ZnCl2 [R-3m] by r2SCAN+rVV10 -> hole mass in the heaviest direction 2.124 mₑ, holes' distance to the next band at their edge 0.48 eV, mean hole mass within the layers 1.92 mₑ
Na5SnSb [R3m] by r2SCAN -> volume 26.7 Å³/atom
Chevrel phase InMo6S8 by r2SCAN+rVV10 -> formation energy -0.78 eV/atom
Mg2PtTe2I4 [P-3m1] by r2SCAN, averaged at 300 K -> mean hole mass 1.14 mₑ